Calculations on a surface Mo atom (bonded to H and 10 Mo; level with the adsorbate-free surface's top heavy atom) beside reacted Hf(MeCp)2Me(OMe) (rearranged) on bare Mo(110) (coverage 0.65 per nm²) with r²SCAN ΔSCF on r²SCAN+rVV10 geometries (remark: its lab check passed, but had no case like this; other products may be lower) yield a core-level Mo 3d5/2 binding energy (from the Fermi level, calibrated to one measured line) of 227.72 eV, a core-level Mo 3d5/2 binding-energy shift (relative to the substrate's own line) of -0.18 eV, an initial-state part of the Mo 3d5/2 shift (relative to the substrate's own line) of -0.07 eV and a final-state (screening) part of the Mo 3d5/2 shift (relative to the substrate's own line) of -0.11 eV.